Simulation summary

Compound; Space group; Case; Theory; Shortest boron-copper distance [Å]
copper (Cu); No. 225; Ni_Cu-B_i pair, 108-site supercell, pair separation 4.03 Å, 1 common host neighbor, B coordinated by 6 Cu; DFT-r2SCAN; 1.94